Computed values

| Formula | Symmetry | Case | Method | Remark | Result |
|---|---|---|---|---|---|
| Hf₃N₈Sn₃ | R3̄m | In-on-Sn substitution (6-fold site), site fraction 1/6 | PBE | doubtful: it includes the strain energy of another functional's geometry | ΔE_sub 0.9 eV |
| CdMg₂O₈Zn₅ | P1 | - | HSE06@PBE | - | theoretical energy band gap 2.8 eV |
| (100) SeTe surface | C2 | d_slab = 16.7 Å | PET-OMAD-S (machine-learned potential) | - | surface energy per unit area 0.5 J m⁻² |
| BiGa₃InPSb₂ | Cm | - | r2SCAN | - | theoretical energy band gap 0.0 eV |